{"formula": "V3B4", "sg": "Immm", "xc": "LDA", "N(E) within ~0.2 eV of EF [states/eV per atom]": 0.419}
{"formula": "YCo2Sb2", "sg": "I4/mmm", "xc": "HSE06", "N(E) within ~0.2 eV of EF [states/eV per atom]": 0.290, "near-EF spin polarization [%]": -11.16, "largest on-site spin moment [Bohr magnetons]": 1.125}
{"formula": "Mn2CoAuSb2", "sg": "P-4m2", "xc": "r2SCAN", "N(E) within ~0.2 eV of EF [states/eV per atom]": 0.413, "near-EF spin polarization [%]": 28.30, "largest on-site spin moment [Bohr magnetons]": 4.030}
{"formula": "Sr4PdCuZn2", "sg": "P-6m2", "xc": "rVV10", "N(E) within ~0.2 eV of EF [states/eV per atom]": 0.770, "VRH shear modulus G [GPa]": 9.52, "VRH-averaged elastic modulus E [GPa]": 25.17, "C11 [GPa]": 48.20, "C12 [GPa]": 25.80, "C13 [GPa]": 13.04}
{"formula": "AsTe", "sg": "Fm-3m", "case": "+3.6% shear strain between [001] and [110]", "xc": "r2SCAN", "N(E) within ~0.2 eV of EF [states/eV per atom]": 0.481, "avg. Fermi velocity vF [10⁵ m/s]": 15.86}
{"formula": "MgScZr", "sg": "I4mm", "xc": "HSEsol", "N(E) within ~0.2 eV of EF [states/eV per atom]": 0.466, "avg. Fermi velocity vF [10⁵ m/s]": 4.107}
{"formula": "Cs2KTiF6", "sg": "Fm-3m", "case": "-1.5% biaxial strain in the (111) plane", "xc": "MS-PBEl", "remark": "doubtful: the cells may be in different spin or electronic states, so their differences needn't come from the stated change", "N(E) within ~0.2 eV of EF [states/eV per atom]": 0.559}
{"formula": "Ti2CrAg", "sg": "P4/mmm", "case": "on the lattice of Zr2CrAg", "xc": "WC", "N(E) within ~0.2 eV of EF [states/eV per atom]": 1.043}
{"formula": "Mn2FeGaN", "sg": "P4/mmm", "xc": "WC", "N(E) within ~0.2 eV of EF [states/eV per atom]": 1.058, "near-EF spin polarization [%]": -45.60, "largest on-site spin moment [Bohr magnetons]": 2.890}
{"formula": "Os3Ge", "sg": "Pm-3m", "xc": "r2SCAN", "N(E) within ~0.2 eV of EF [states/eV per atom]": 1.011, "avg. Fermi velocity vF [10⁵ m/s]": 3.691, "near-EF spin polarization [%]": -4.33, "largest on-site spin moment [Bohr magnetons]": 0.671}
{"formula": "VAu", "sg": "P21/m", "xc": "LDA", "remark": "doubtful", "N(E) within ~0.2 eV of EF [states/eV per atom]": 0.813, "avg. Fermi velocity vF [10⁵ m/s]": 3.085}
{"formula": "Ni2AuIn2", "sg": "P3m1", "case": "at 8 GPa", "xc": "LDA", "N(E) within ~0.2 eV of EF [states/eV per atom]": 0.489}
{"formula": "K2TiN2", "sg": "P-3m1", "xc": "LDA", "N(E) within ~0.2 eV of EF [states/eV per atom]": 0.412, "VRH shear modulus G [GPa]": 16.64, "VRH-averaged elastic modulus E [GPa]": 43.96, "C11 [GPa]": 161.8, "C12 [GPa]": 45.99, "C13 [GPa]": 4.30}
{"formula": "NiAgMn3", "sg": "Cm", "xc": "LDA", "N(E) within ~0.2 eV of EF [states/eV per atom]": 0.987, "near-EF spin polarization [%]": -1.00, "largest on-site spin moment [Bohr magnetons]": 3.318}
{"formula": "Zr4CN3", "sg": "Cmmm", "xc": "r2SCAN", "N(E) within ~0.2 eV of EF [states/eV per atom]": 0.287}
{"formula": "Ru3Pt2NiAl2", "sg": "P4/mmm", "case": "+5.4% shear strain between [001] and [110]", "xc": "PBEsol", "N(E) within ~0.2 eV of EF [states/eV per atom]": 0.926, "strain-induced change in total energy [meV atom⁻¹]": 21.15, "shear stress [GPa]": 9.455}
{"formula": "ZrRuCoMg", "sg": "F-43m", "case": "on the lattice of ZrRuCoAl", "xc": "HISS", "remark": "doubtful: the cells may be in different spin or electronic states, so their differences needn't come from the stated change", "N(E) within ~0.2 eV of EF [states/eV per atom]": 0.690}
{"formula": "inverse Heusler Fe2CoSi", "sg": "F-43m", "case": "+2% biaxial strain in the (001) plane", "xc": "HSE06", "remark": "doubtful: the run may have ended in a false, metastable or unconverged electronic or spin state", "N(E) within ~0.2 eV of EF [states/eV per atom]": 0.469, "near-EF spin polarization [%]": -45.83, "largest on-site spin moment [Bohr magnetons]": 3.015}
{"formula": "Ti3Mo5", "sg": "P4/mmm", "xc": "SG4", "N(E) within ~0.2 eV of EF [states/eV per atom]": 1.047}
{"formula": "NaRuFeP2", "sg": "I-4m2", "xc": "LDA", "N(E) within ~0.2 eV of EF [states/eV per atom]": 0.605}
{"formula": "CsFe2Sb2", "sg": "I4/mmm", "xc": "optB88-vdW", "N(E) within ~0.2 eV of EF [states/eV per atom]": 0.556, "near-EF spin polarization [%]": 32.34, "largest on-site spin moment [Bohr magnetons]": 1.922}
{"formula": "In3BN2Sb2", "sg": "Pm", "xc": "HSE06+D3(BJ)", "N(E) within ~0.2 eV of EF [states/eV per atom]": 0.136}
{"formula": "Au2CuSn4", "sg": "C2/m", "case": "at 0.5 GPa", "xc": "r2SCAN", "N(E) within ~0.2 eV of EF [states/eV per atom]": 0.318}
{"formula": "LuB2C2", "sg": "P4/mbm", "case": "+4.5% shear strain between [110] and [001]", "xc": "WC", "N(E) within ~0.2 eV of EF [states/eV per atom]": 0.160}